DFT results

[r²SCAN+rVV10] Bi4Mg3Te9 (space group C2/m), (0 0 1) surface plane: E_surf = 0.29 J/m2
[DFT-r2SCAN] As2S9 (space group R32), (0001) surface plane: E_surf = 0.01 J/m2
[r²SCAN+rVV10] Be3Te4Zn (space group P3m1), (11-20) surface plane: E_surf = 0.43 J/m2
[DFT-r2SCAN] filled skutterudite Fe4P12Tb, (3 1 0) surface plane, spin-unpolarized: E_surf = 1.66 J/m2
[r²SCAN+rVV10] chalcopyrite copper aluminum telluride, (1 1 2) surface plane (remark: may be polar): E_surf = 0.63 J/m2
[DFT-PBEsol] AuNNi3 (space group Pm-3m), (1 0 0) surface plane: E_surf = 1.65 J/m2
[DFT-r2SCAN] B6Mn7Si2 (space group I-4m2), (1 1 0) surface plane: E_surf = 2.18 J/m2
[DFT-r2SCAN] In3Ni2 (space group P-3m1), (0001) surface plane, spin-unpolarized: E_surf = 1.21 J/m2